In3Ag2Co2Sb3 (P3m1, #156), -3.6% uniaxial strain along [1-100], other dimensions held
functional: MS-PBEl
DOS within ~0.2 eV of EF: 0.481 states/eV per atom

tetragonal HgO
functional: DFT-LDA
DOS within ~0.2 eV of EF: 0.374 states/eV per atom
Fermi-surface average of vF: 3.380 10⁵ m/s

LaNiSnSi (Cmcm, #63), +1.8% shear strain between [100] and [010]
functional: DFT (PBEsol)
DOS within ~0.2 eV of EF: 0.406 states/eV per atom
strain energy Es: 0.612 meV per atom
σ_shear: 0.561 GPa

TiV4W (F-43m, #216)
functional: OFR2
DOS within ~0.2 eV of EF: 1.627 states/eV per atom